First-principles data

formula; case; functional; remark; result
β-Si3N4(0001) surface with 6.0 NH2 and 6.0 NH groups per nm²; "N atom (in C2H11AlHfN3; bonded to 2 H and Hf; accepting an H bond from N) of the adsorbed product of the step Hf-N-H* + AlMe3 → Hf-N-AlMe2* + CH4 (earlier: HfCl4 binds at N-H and loses Cl as HCl, then NH3 replaces the grafted group's Cl with NH2, releasing HCl (three times)), coverage 0.67 per nm²"; HSE06 ΔSCF on r2SCAN+rVV10 geometries; "its lab check passed, but had no case like this; the product may have lower forms"; "core-level N 1s binding energy (from the vacuum level of the adsorbate-free surface, calibrated to one measured line) 400.71 eV; core-level N 1s binding-energy shift (relative to the substrate's own line) 0.28 eV"
amorphous SiO2 bearing 4.1 OH groups per square nanometer; "N atom (in a molecule with no bond to the surface; bonded to 2 C and Si; accepting an H bond from O) of intact adsorbed SiMe3(NEt2), coverage 0.69 per nm²"; HSE06 ΔSCF on r2SCAN+rVV10 geometries; "its lab check passed, but had no case like this; one small patch, and a learned potential made the glass; the surface is metastable, as it has a lower form; at best metastable, as a reacted form is lower"; core-level N 1s binding energy (from the vacuum level of the adsorbate-free surface, calibrated to one measured line) 404.34 eV